| compound | space group | theory | largest site-resolved magnetic moment [μ_B] | magnetic polarization J [T] | magnetic energy difference ΔE = E_other − E_FM (lowest-energy other order) [meV per magnetic atom] |
|---|---|---|---|---|---|
| SrFeC | P2₁/c, no. 14 | r²SCAN | 2.24 | 0.00 | -303 |